Computed values

gaseous AlMe2(NC4H8), name: dimethyl(pyrrolidino)aluminium; G0W0@ωB97X-D3(BJ)//ωB97X-D3(BJ) (remark: not checked against measurements); binding energy of occupied level 14 (counted from the highest, with levels of like energy grouped) 19.0 eV; binding energy of occupied level 15 (counted from the highest, with levels of like energy grouped) 19.1 eV; binding energy of occupied level 16 (counted from the highest, with levels of like energy grouped) 21.7 eV; binding energy of occupied level 17 (counted from the highest, with levels of like energy grouped) 23.0 eV; binding energy of occupied level 18 (counted from the highest, with levels of like energy grouped) 23.6 eV; binding energy of occupied level 19 (counted from the highest, with levels of like energy grouped) 27.6 eV
Al(N(CH3)2)(iPr-amd) adsorbed on Al/Cu-terminated θ-CuAl2(101), iPr-amd: N,N'-diisopropylacetamidinate; optB88-vdW//rev-vdW-DF2 (remark: the same calculation in rev-vdW-DF2 missed its lab check); formation energy (against Al(s), CH4(g), NH3(g) and H2(g)) 4.92 eV
otherwise H-covered Si(110), reaction I* + H* → HI(g) (recombinative desorption) at two top atoms that face each other across a trough (Si-I and Ge-H), 1.25 nm² cell; r²SCAN+rVV10; zero-point correction to the reaction energy (to the separated products) -0.09 eV
thermal ALD of TiSi2 on Si/Ti-terminated C54-TiSi2(131) (axes a < b < c) from Ti(CH3CH(CH3)O)4, then SiH3N(CH3)2, doses: 10 Pa for 2 s then 100 Pa for 10 s, with 5 s purges; a mean-field microkinetic model on r²SCAN+rVV10//rev-vdW-DF2 (worse than guessing on published processes) (remark: this model missed its lab check; growth from the precursor alone may be false; the model has no sink for the precursor's carbon, so any that stays limits growth; saturation is unsure, as dense layers rebuild the surface; no growth of TiSi2, with solid SiC favoured; that may be false, as this functional puts deposition too far uphill); net Si growth per cycle (100 °C) 0.00 atoms/nm²; net Ti growth per cycle (100 °C) 0.00 atoms/nm²; net Si growth per cycle (200 °C) 0.00 atoms/nm²; net Ti growth per cycle (200 °C) 0.00 atoms/nm²; net Si growth per cycle (400 °C) 0.00 atoms/nm²; net Ti growth per cycle (400 °C) 0.00 atoms/nm²